RPBE on rescaled PBEsol geometries predicts that a foreign Si atom on the (100) crystal face of Cu (Fm-3m, cubic) (unreconstructed, with the step along [011], on the vicinal (9 -1 1) surface with terraces 11.4 Å wide, one Si per 7.6 Å of step) (remark: not checked against measurements) has a step binding energy (most stable step site vs. most stable terrace site, positive if the step is favored) of 0.11 eV, a change in step line energy upon Si segregation from the terrace to the step edge of -14 meV/Å, a log10 of the step-to-terrace site occupancy ratio (most stable site of each, dilute Boltzmann estimate at 25 °C) of 1.9, a log10 of the step-to-terrace site occupancy ratio (most stable site of each, dilute Boltzmann estimate at 200 °C) of 1.2 and a log10 of the step-to-terrace site occupancy ratio (most stable site of each, dilute Boltzmann estimate at 400 °C) of 0.8.
r2SCAN+rVV10 on rescaled PBEsol geometries predicts that atomic carbon adsorbed on the (0001) surface of Ru (P6_3/mmc, hexagonal) (unreconstructed, with the A step (close-packed, with a square microfacet), on the vicinal (01-19) surface with terraces 10.5 Å wide on average, between A and B steps in turn, one C per 8.1 Å of step) (remark: not checked against measurements) has a step binding energy (most stable step site vs. most stable terrace site, positive if the step is favored) of 0.07 eV, a change in step line energy upon C segregation from the terrace to the step edge of -9 meV/Å, a log10 of the step-to-terrace site occupancy ratio (most stable site of each, dilute Boltzmann estimate at 25 °C) of 1.2, a log10 of the step-to-terrace site occupancy ratio (most stable site of each, dilute Boltzmann estimate at 200 °C) of 0.8 and a log10 of the step-to-terrace site occupancy ratio (most stable site of each, dilute Boltzmann estimate at 400 °C) of 0.5.